crystal	symmetry	theory	remark	energy of mixing from Bi2S2Te and Sb2S2Te in the R3m structure [meV/atom]
monoclinic Bi3SbS4Te2	Cm, no. 8	GAM	doubtful: it includes the strain energy of another functional's geometry	-10.96
monoclinic BiSb3S4Te2	Cm, no. 8	r2SCAN+D3(BJ)	doubtful: the cell and its end members may not have kept one structure	-11.79